DFT results

According to r2SCAN+D3(BJ), HfZrCl8 in P-1 (2 + 2 superlattice) (remark: doubtful) has an effective mass of electrons of 4.72 m0. At the DFT-LDA level, MgLa2O4 in I4/mmm shows a calculated E_gap of 2.3 eV. According to Stillinger-Weber (force field), ordered Zn0.5Cd0.5Te in P3m1 (2 + 2 superlattice) has a mean atomic volume of 31 Å³/atom. At the DFT-LDA level, PdPtAu2 in P-6m2 (2 + 2 superlattice) shows an enthalpy of formation of 0.0 eV per atom. At the GGA-PBEsol level, ZnHgHf2O6 in R32 (1 + 1 superlattice) shows a harmonic mean of the directional hole effective masses of 1.381 m0. At the GGA-PBE level, Cd3ZnS2Te2 in Pm shows a mass density of 5.112 g/cc, a ⟨d_NN⟩ of 2.547 angstrom, a unit-cell parameter a of 7.533 angstrom, a b of 4.361 angstrom, a lattice constant c of 7.580 angstrom and a conventional unit cell angle β of 109.7 deg. At the PET-MAD-S 1.6 (machine-learned potential) level, GaBIn2P4 in P-4m2 (1 + 1 superlattice) shows an enthalpy of formation of -0.2 eV per atom. According to GGA-PBEsol, ordered Ti0.5Zr0.5N in P-6m2 has a calculated E_gap of 0.0 eV.